Compound, System, Theory, Remark, Site-projected s spin magnetisation (PAW sphere) [electrons], p spin population ρ_p inside the atom's PAW sphere [electrons], on-site d spin population (PAW sphere) [electrons]
InGaZnO4 in a low-density amorphous state at 4.75 g/cm³, "Ga atom (neighbours O at 1.87, 1.90 and 1.92 Å; nearest metal Ga at 2.81 Å; 1.77 Å from the defect) with the most spin in its sphere at an O vacancy (charge +1; the missing O was bonded to 1 Ga and 2 Zn; nearest metals Ga at 1.8 Å, Zn at 2.6 Å, Zn at 2.8 Å, In at 3.0 Å and Ga at 3.7 Å)", HSE06 on r²SCAN geometries, a learned potential made the glass; this form is never the stable one in HSE06, 0.157, 0.117, 0.008